{"compound": "(100) tetragonal GaP surface", "space_group": "#136", "system": "13.3 Å film", "method": "LDA", "ionization potential (IP) [eV]": 5.6, "experiment": "GaP (F-43m): ionisation energy 5.65 eV ((100) face, cleaned and annealed surface, UV photoemission)"}
{"compound": "SrAsH", "space_group": "P21/m", "system": "(110) surface, 6.3 Å film", "method": "HSE06", "ionization potential (IP) [eV]": 4.1}